{"formula": "In2GaAl2BAs6", "sg": "Cm", "xc": "r2SCAN", "heat of formation [eV atom⁻¹]": -0.31}
{"formula": "SrRuGe3 (strontium ruthenium germanide)", "sg": "P63/mmc", "xc": "rev-vdW-DF2", "remark": "doubtful: it includes the strain energy of another functional's geometry", "heat of formation [eV atom⁻¹]": -0.35}
{"formula": "ordered NiTe0.25S0.25Se1.5", "sg": "Cm", "xc": "rev-vdW-DF2", "heat of formation [eV atom⁻¹]": -0.31}
{"formula": "Zr3Ni4As2Sb2", "sg": "I-42m", "xc": "GAM", "heat of formation [eV atom⁻¹]": -0.32}